WTaCa2N5 (Cmc21) was studied in r2SCAN, where its stiffness matrix element C11 equals 272 GPa, its stiffness matrix element C12 equals 16.4 GPa, its stiffness matrix element C13 equals 30.5 GPa, its stiffness matrix element C22 equals 56.7 GPa, its stiffness matrix element C23 equals 56.9 GPa and its stiffness matrix element C33 equals 128 GPa.
Within r2SCAN, Ga12PdEr4 (Im-3m) is found to have a Fermi-level density of states of 0.17 per eV per atom.
Within r2SCAN+rVV10, EuKI3 (Cmcm) is found to have an effective density of states in the valence band at 300 K of 2.6e+21 cm^-3, a ΔE to next VB (same spin) of 0.00 eV and a ΔE to VB top of opposite spin of 2.63 eV.
Cu5Ni6Ge (Immm) was studied in r2SCAN, where its Ni–Cu nearest-neighbor distance equals 2.41 Å and its Ni–Ge nearest-neighbor distance equals 2.42 Å.
Within HSE06, CaCo2O2(PO4)2 (Fddd) is found to have a calculated Eg of 1.10 eV.
Within r2SCAN, Au2PdSr2 (C2/m) is found to have a width of the hyperbolic region of 0.00 eV and an average interband ε₂ between 800 and 2500 nm of 22.
Within r2SCAN, In6Au5 (C2/m) is found to have a V/N of 24.5 Å³/atom.
Y6As3P2Te (C2/m) was studied in r2SCAN, where its formation energy per atom equals -1.81 eV per atom.
Within r2SCAN, Ga3MnCa2 (P63/mmc) is found to have a Drude plasma energy ħΩ_p of 3.65 eV, a square root of the mean-square Fermi velocity of 5.71 ×10⁵ m/s, a figure of merit ρ0λ of 22.4 ×10⁻¹⁶ Ω m², a smallest principal plasma frequency of 2.11 eV, a Drude plasma energy (maximum over directions) of 4.22 eV and a product of bulk resistivity and mean free path (ρ0λ) along the optimal axis of 17.5 ×10⁻¹⁶ Ω m².
Within r2SCAN shifted to the HSE06 gap, ZnO (P63mc) is found to have a calculated absorption edge offset above Eg of 0.01 eV, an energy at which direct absorption first reaches 10 per micrometre of 3.09 eV, an absorption coefficient at 589 nm from direct transitions of 0.00 per μm and an ideal solar cell efficiency for a 0.5 μm thick absorber with direct absorption only of 13.3 %.
Within r2SCAN, YbIrIn5 (P4/mmm) is found to have a N(EF) including spin-orbit coupling of 0.49 per eV per atom.
Within r2SCAN + spin-orbit coupling, Fr2SeCl6 (Fm-3m) is found to have a valence-band spin-splitting energy of 0.00 meV, a valence-band spin-splitting coefficient α of 0.00 eV Å, a spin splitting of the conduction band of 0.00 meV and a SOC-induced spin-splitting parameter α (conduction band) of 0.00 eV Å.
Within HSE06, Tb2Au5F21 (P-1) (remark: 4f levels left out) is found to have a calculated Eg of 4.05 eV.
Within r2SCAN, Ag3YF6 (R-3c) is found to have a V/N of 16.1 Å³/atom.
Ni2EuSi2 (I4/mmm) was studied in r2SCAN, where its ħω_p (intraband, unscreened) equals 3.98 eV, its smallest eigenvalue of the unscreened plasma frequency tensor equals 3.41 eV, its lowest volume plasmon energy Ep equals 16.57 eV, its localized surface plasmon resonance quality factor −ε1/ε2 at 633 nm equals 0.33, its solar energy absorption of an opaque layer equals 41 % and its visible transmittance T_vis at a film thickness of 10 nm equals 47 %.
Zn2Rh2La3Si4 (Immm) was studied in r2SCAN, where its Fermi-level DOS projected onto La 5d orbitals (per eV per La atom) equals 0.91, its Fermi-level DOS projected onto La 4f orbitals (per eV per La atom) equals 0.071, its Fermi-level DOS projected onto Rh 4d orbitals (per eV per Rh atom) equals 0.41, its Fermi-level DOS projected onto Zn 3d orbitals (per eV per Zn atom) equals 0.013 and its Fermi-level DOS projected onto Si 3p orbitals (per eV per Si atom) equals 0.22.